DFT results

Bi₂InSbTe₆, neutral point defect V_Te (site 5 of 6) in a sheet, supercell size: 20 atoms, reference: pure elements by DFT-PBE -> formation enthalpy 1.07 eV
L12 Ag3In (Pm-3m), neutral Ag-on-In antisite, 32-atom cell, In-rich by DFT (LDA) -> formation enthalpy 0.16 eV
Ba2BiTaO6 (R-3), neutral Ta vacancy, 40-atom cell, from the pure elements by DFT-PBEsol (remark: doubtful: it includes the strain energy of another functional's geometry) -> formation enthalpy 12.20 eV
Sn₃GeO₈ (P2/m, no. 10), neutral point defect Ge_Sn (site 1 of 2), supercell size: 24 atoms, reference: pure elements by DFT-PBEsol -> formation enthalpy 0.30 eV
Ge₂Si₃ (Cm, no. 8), neutral point defect V_Ge (next to 1 Ge and 3 Si), 30-atom cell, Si-rich growth conditions by PET-OMat-S (machine-learned potential) -> formation enthalpy 2.26 eV
WMoSSe₃ (P3m1, no. 156), neutral point defect V_W, supercell size: 24 atoms, reference: pure elements by rev-vdW-DF2 -> formation enthalpy 4.59 eV
LaBi₂O₄Cl (P4/mmm, no. 123), neutral point defect Oᵢ, supercell size: 32 atoms, reference: pure elements by PBEsol+D3(BJ) (remark: doubtful: it includes the strain energy of another functional's geometry) -> formation enthalpy 1.27 eV
face-centered cubic Rh, neutral point defect Oᵢ, supercell size: 27 atoms, reference: pure elements by DFT (LDA) (remark: doubtful: it includes the strain energy of another functional's geometry) -> formation enthalpy 0.03 eV